Q: What does LDA against the same mixture relaxed again give for FeCoSb (space group F-43m) (compare: mixture)?
A: The LDA energy relative to the mixture of competing phases is 100 meV per atom.

Q: What does the study of doping limits (r2SCAN, against HSE06's band edges) give for orthorhombic ScLaSe₃ (space group Pnma)?
A: The E_C − E_F at the n-type doping limit is -0.03 eV.

Task: estimate the r2SCAN+rVV10, against HSE06's band edges result for an In-on-Sn substitution (In_Sn) in monoclinic Sn₃Sc₂Br₁₂ (space group P2₁/m).
Answer: donor transition level below the conduction band minimum 1.69 eV, defect acceptor level above the valence band edge 1.67 eV and ionization energy of the deepest defect level, measured from the nearer band edge 1.67 eV

Q: What does r2SCAN+rVV10 give for trigonal TiZn₂₃Se₂₄ (space group P3m1) (remark: the magnetic order is undecided)?
A: The magnetic moment is 0.0 μ_B/atom.